Cu$_2$Ni$_3$La (#191), cobalt at the copper position (CoCu), substitution level 1/12 / AM05 / density of electronic states g(E) within roughly 0.4 eV on either side of the Fermi level 0.820 states/eV per atom / spin polarisation in the vicinity of the Fermi level -10.45 % / net spin magnetic moment per cell 1.48 μB / largest single-site spin moment (m$_{max}$) 0.907 μB